First-principles data

An O atom (bonded to 1 In, 1 Ga and 1 Zn; 3.84 Å from the defect) at interstitial H (charge -1; as a hydroxyl; nearest metals In at 2.5 Å, In at 2.7 Å, Ga at 2.9 Å, In at 3.0 Å and Ga at 3.0 Å) in amorphous InGaZnO4 of low density (5.53 g/cm³) was studied in r2SCAN (remark: such values missed their lab check; a learned potential made the glass; it may ionize in a larger cell; metals trap two of the electrons, and in HSE06 such forms are almost never as stable as charge +1), where its quadrupole coupling C_Q of ¹⁷O equals 5.01 MHz and its field-gradient asymmetry η equals 0.69.

near-interfacial In-site Zn in a heterostructure of amorphous Al2O3 on bixbyite-phase In2O3(001) (at a depth of 3.9 Å from interface 1 in bixbyite In2O3) was studied in HISS (remark: one site in one model; shallow levels aren't counted), where its stable charge with the Fermi level at the VBM of bixbyite In2O3 equals 1 e and its stable charge with the Fermi level at the CBM of bixbyite In2O3 equals -1 e.

the gas-phase reaction AlH(CH3)F → Al(CH3)F + H was studied in rev-vdW-DF2//PBE0-D3(BJ) (remark: not checked against measurements), where its reaction enthalpy at 298 K equals 342.2 kJ/mol.

Within LAK on r2SCAN geometries, an O atom (bonded to 2 In and 2 Zn at 1.84 to 2.12 Å) in amorphous In-Ga-Zn oxide (In:Ga:Zn = 1:1:2) (defect-free, quenched sample 2) (remark: such values missed their lab check; a learned potential made the glass) is found to have a quadrupole coupling C_Q of ¹⁷O of 2.12 MHz.

the gas-phase reaction [ZnMe(NMe2)]2 → 2 ZnMe(NMe2) was studied in a collision-limit estimate on ωB97M(2)//PBE0-D3(BJ) (remark: not checked against measurements), where its log10 of an upper bound on the high-pressure rate constant in s⁻¹ (200 °C) equals 4.3, its log10 of an upper bound on the high-pressure rate constant in s⁻¹ (300 °C) equals 6.8 and its log10 of an upper bound on the high-pressure rate constant in s⁻¹ (400 °C) equals 8.5.

Within TASK on r2SCAN geometries, 3C-SiC (F-43m) with Te on 3.7% of the Si sites (1.8×10²¹ cm⁻³) (periodic array of neutral dopants, at the undoped r2SCAN lattice, site symmetry -43m, no spin-orbit coupling) (remark: not checked against measurements; another form is close in energy, and other methods may prefer it) is found to have a band velocity relative to the undoped band's (corrected for the array's band folding, at the Fermi surface) of 0.92, a spectral weight kept by the unfolded band (at the Fermi surface) of 90 %, a share of the band on Te (at the Fermi surface) of 20 % and a share of the band on the replaced atom before doping (at the Fermi surface) of 2.5 %.

AlH2Cp adsorbed on Al-terminated RuAl(100) was studied in r2SCAN+rVV10//rev-vdW-DF2 (remark: the same calculation in rev-vdW-DF2 missed its lab check), where its formation energy (against AlH2Cp(g)) equals -2.69 eV and its formation energy (against Al(s), CH4(g) and H2(g)) equals 4.72 eV.

Within r2SCAN + T-matrix and Boltzmann transport, As-site I in zinc-blende GaAs (F-43m) (+2 charge state, 1 × 10²⁰ defects per cm³, excluding phonon scattering by free carriers) (remark: this method missed its lab check on dopants that give free carriers; the defect's scattering is probably a little low) is found to have a lattice thermal conductivity at 200 K of 31.8 W/(m K), a lattice thermal conductivity at 400 K of 18.5 W/(m K) and a lattice thermal conductivity at 600 K of 13.2 W/(m K).

Within RPBE//rev-vdW-DF2, the reaction MoOI3* → MoOI2* + I* on Si-terminated Mo3Si(110) (remark: this method puts whole depositions too far uphill) is found to have a reaction energy (each species adsorbed separately) of -0.47 eV.

Fe on Si's site at the 30° Shockley partial in Si (Fd-3m) (Burgers vector 1/6⟨112⟩, line along ⟨110⟩, glide plane (111), core structure: glide set, with its core atoms paired along the line, one defect per 15.4 Å of line) was studied in HSE06 on r2SCAN geometries (remark: the same calculation in r2SCAN missed its lab check), where its binding energy to the dislocation (positive if they attract, Fermi level 0.16 eV above the valence band) equals 0.93 eV and its binding energy to the dislocation (positive if they attract, Fermi level 1.11 eV above the valence band) equals 0.85 eV.

A Zn atom (bonded to 4 O; to 5 O without the defect; 2.11 Å from the defect) at an O vacancy holding two H (charge +2; as one H on metal and a hydroxyl; the missing O was bonded to 1 Ga and 3 Zn; nearest metals Ga at 1.8 Å, Zn at 2.1 Å, Zn at 2.3 Å, Zn at 2.8 Å and Zn at 3.3 Å) in a-InGaZnO (In:Ga:Zn = 1:3:6) was studied in r2SCAN (remark: such values missed their lab check; a learned potential made the glass; the structure isn't a minimum in HSE06), where its quadrupole coupling C_Q of ⁶⁷Zn equals 26.8 MHz and its field-gradient asymmetry η equals 0.75.

the aqueous cleavage of the B-N bond of B(OH)2-NHBH2 (a cluster model of boron nitride) by OH⁻ (3 further explicit waters, etchant at 1 mol/L, associative path) was studied in DLPNO-CCSD(T)/CBS//B3LYP-D4 plus ωB97M-V/SMD solvation (remark: this method missed its lab check), where its Gibbs energy barrier at 25 °C (largest rise from the reactants or any minimum reached first) equals 87.5 kJ/mol and its log10 of the Eyring rate per bond in s⁻¹ (25 °C, 1 mol/L of etchant) equals -2.5.

Within CCSD(T)//ωB97X-D3(BJ), the gas-phase dissociative ionization e⁻ + Ca(allyl) → Ca + allyl⁺ + 2 e⁻ (remark: not checked against measurements) is found to have a thermochemical threshold energy at 0 K of 9.62 eV.

the polar Pca2₁ phase of HfO2 with 6.25 cat.% Nd and compensating vacancies on 1.56% of O sites (coherently strained (001) film, +2% biaxial, disorder represented by one Hf30Nd2O63 quasirandom cell, single ferroelectric domain, 1-axis long, 3-axis parallel to the fluorite-referenced polarization) was studied in LDA (remark: not checked against measurements), where its elastic constant C44 equals 86 GPa, its elastic constant C55 equals 73 GPa and its elastic constant C66 equals 106 GPa.

Within rev-vdW-DF2, an adlayer of dmbd on Ru(0001) (1.59 nm² cell, dmbd: 2,3-dimethylbutadiene) (remark: not checked against measurements; a forced packing, past saturation) is found to have a mean adsorption energy per adsorbate (negative if bound) (3.8 per nm²) of -1.14 eV and a mean adsorption energy per adsorbate (negative if bound) (4.4 per nm²) of -0.48 eV.

OH on Mo(110) bearing a (2×1) half layer of O at threefold sites (adsorbed without dissociation, 0.89/nm²) was studied in vdW-DF2 (remark: not checked against measurements), where its adsorption energy (negative if bound) equals -3.79 eV.

Within HSE06 on r2SCAN+rVV10 geometries, Pca2₁ Hf0.25Zr0.75O2 with an uncompensated oxygen-vacancy concentration of 1.56% of the O sublattice (stress-free, single Zr24Hf8O63 special quasirandom structure, collective polarization reversal through the nonpolar tetragonal intermediate) is found to have a calculated band gap (at the transition state) of 2.30 eV.

GaAs (F-43m) with S replacing 1.56% of the As atoms (3.4×10²⁰ cm⁻³) (non-SOC calculation, ordered array of neutral impurities, host at its undoped r2SCAN lattice constants) was studied in TASK on r2SCAN geometries (remark: the same calculation in HSE06 missed its lab check), where its calculated change in the band gap on doping (between the host-like band edges) equals -0.075 eV.

H interstitial in amorphous In-Zn-O (In:Zn = 2:1) (mean over O sites coordinated by 1 In and 3 Zn) was studied in r2SCAN (remark: a learned potential made the glass; not checked against measurements), where its energy relative to the average O site (charge +1) equals -0.09 eV.

F* on clean α-Al2O3(0001) (surface coverage 0.73 /nm²) was studied in r2SCAN+rVV10 (remark: not checked against measurements; the gap nearly closes, so it's sensitive to the cell and method), where its adsorption energy (negative if bound) equals -3.41 eV and its adsorption energy (against half a free F2 molecule) equals -2.55 eV.

Within r2SCAN+rVV10, non-polar orthorhombic (Pbcn) HfO2 with Zr on 75% of the cation sites, with the dopants filling adjacent cation planes in turn, normal to the polar phase's c axis (fully relaxed Zr24Hf8O64 supercell) is found to have a shortest edge of the pseudocubic cell of 4.980 Å, a middle edge of the pseudocubic cell of 5.202 Å and a longest edge of the pseudocubic cell of 5.676 Å.

Within PBEsol (partly with r2SCAN force constants) + T-matrix and Boltzmann transport, O-site C in monoclinic HfO2 (P21/c) (3-fold O site, q = +4, relaxed to an off-site C_i–V_O-like geometry, no phonon–carrier scattering, defect density 1e20 cm⁻³, isotropic average) (remark: the same calculation in r2SCAN missed its lab check on dopants that give free carriers; the defect's scattering is probably a little low; the host's anharmonic force constants fit less well than usual) is found to have a reduction of the lattice thermal conductivity at 300 K of 33 % and an added thermal resistivity at 300 K of 37 m K/kW.

Within CCSD(T)//ωB97X-D3(BJ), the gas-phase dissociative electron attachment e⁻ + n-C5H12 → CH3CH2CHCH2CH3 + H⁻ (parent molecule: pentane) (remark: not checked against measurements) is found to have a thermochemical threshold energy at 0 K of 3.46 eV.

the SiH2(OH)-SnH3 + CH3C(O)OOH reaction in water (Si-Sn bond oxidation, cluster model of SiGeSn) (1 M etchant, +3 explicit H2O, multi-step oxidation) was studied in B3LYP-D4/C-PCM (remark: this method missed its lab check), where its Gibbs energy rise at 25 °C (between the two points that set ωB97M-V's barrier) equals 67.9 kJ/mol.

Within r2SCAN+rVV10, a shorted capacitor of polar (Pca21) ZrO2 (111) between Mo(111) electrodes (6 cation planes thick, bcc Mo strained to fit the film, abrupt single-domain model, polarization counted from cubic fluorite) (remark: not checked against measurements) is found to have a lower principal strain of the electrode to fit the film (positive if tensile) of -6.8 % and a higher principal strain of the electrode to fit the film (positive if tensile) of -4.3 %.

Within LAK on r2SCAN geometries, an O atom (bonded to 1 In and 2 Ga; 3.56 Å from the defect) at interstitial H (charge -1; as a hydroxyl; nearest metals In at 2.4 Å, In at 2.7 Å, In at 2.7 Å, In at 2.8 Å and In at 3.0 Å) in a-InGaO (In:Ga = 1:2) (remark: such values missed their lab check; a learned potential made the glass; it may ionize in a larger cell; metals trap two of the electrons, and in HSE06 such forms are almost never as stable as charge +1; includes a lasting rearrangement of the glass) is found to have a quadrupole coupling C_Q of ¹⁷O of 5.04 MHz.

the aqueous cleavage of the Si-N bond of Si(NH2)3-NHSi(OH)3 (a cluster model of silicon nitride) by water (3 further explicit waters, in pure water, associative path) was studied in ωB97M-V/SMD//B3LYP-D4 (remark: this method missed its lab check; in ωB97M-V/SMD it lies below a neighboring minimum, so is no barrier from that side), where its Gibbs energy of the third transition state relative to the separated reactants (H transfer, 25 °C) equals 15.0 kJ/mol and its Gibbs energy of the fourth transition state relative to the separated reactants (H transfer, 25 °C) equals 16.8 kJ/mol.

Si-doped monoclinic Hf0.5Zr0.5O2 (P21/c) with 6.25% of cation sites substituted (epitaxial constraint: polar phase (111), biaxial strain +1%, orientation of lowest energy for this phase, 1 SQS, Hf15Zr15Si2O64) was studied in r2SCAN+rVV10 (remark: the monoclinic phase is strongly distorted), where its volume per cation site equals 35.19 Å³ and its mean in-plane stress (positive if tensile) equals 5.1 GPa.

The etch reaction 1/2 In2O3(s) + 3 HCl(g) + THF(g) → InCl3(THF)(g) + 1.5 H2O(g) of bulk In2O3 (Ia-3) was studied in r2SCAN+rVV10 (remark: the last uptake includes an O atom's return to its site), where its overall reaction energy per atom removed equals -1.26 eV.

Ni-site Cl in Ni2Si (nickel silicide) (Pnma) (Ni site, Wyckoff 4c, nearest neighbor Si, dNN = 2.32 Å) was studied in r2SCAN, where its relaxation volume (192-site supercell) equals 11.7 Å³, its distance from the defect atom to the nearest Ni atom equals 2.15 Å, its displacement of the Cl defect atom from the center of its site equals 0.63 Å and its Bader charge of the Cl defect atom equals -0.71 e.

Within r2SCAN+rVV10, HfO2 in the tetragonal P42/nmc phase with 6.25% lutetium and 6.25% tantalum substitution on the cation sublattice (stress-free, Hf28Lu2Ta2O64 SQS supercell, one configuration) (remark: the tetragonal cell is distorted, and is tetragonal only on average) is found to have an effective coordination number of O of 3.2 and a mean bond length of O of 2.127 Å.

Within r2SCAN, cleavage along a (111) plane doped with Hf at Cu sites in Cu (Fm-3m) (Hf areal density 4.52 nm⁻², i.e. 1 per 4 in-plane primitive cells, uncharged cell, interlayer spacing 2.06 Å at the cut) (remark: not checked against measurements) is found to have a change in the rigid work of separation per Hf atom (from the pure crystal's) of -0.27 eV, a peak traction (in rigid separation) of 20.8 GPa and a relative change in the peak traction (from the pure crystal's) of -6.7 %.